Calculated properties

| crystal | case | method | remark | minimum energy thermochemically required for the reaction at 0 K [eV] |
|---|---|---|---|---|
| Ir(CO)3⁻ + NO⁺ ion-pair channel of gas-phase Ir(CO)3(NO) under electron impact | - | r²SCAN-D4//ωB97X-D3(BJ) | not checked against measurements | 9.25 |
| gas-phase dissociative electron attachment e⁻ + GaH3(NCMe) → GaH2(NCMe)⁻ (as loosely held pieces) + H | NCMe: acetonitrile | r²SCAN-D4//ωB97X-D3(BJ) | not checked against measurements | 2.34 |
| gas-phase dissociative ionization e⁻ + SiMe2(NHMe) → SiMe(NHMe) + CH3⁺ + 2 e⁻ | - | PBE0-D3(BJ)//ωB97X-D3(BJ) | not checked against measurements | 12.13 |
| gas-phase electron-impact dissociative ionization AsO2H + e⁻ → As(O)H⁺ (rearranged) + O + 2e⁻ | - | ωB97M-V//ωB97X-D3(BJ) | not checked against measurements; unsure, as CCSD(T) disagrees | 11.49 |